First-principles data

compound  space group  system  functional  calculated E_gap [eV]
Te2O3F2  P-1  (001) biaxial strain, ε = +2%  RS-DDH  5.53
IrIn  Pm-3m  -  HSE06  0.00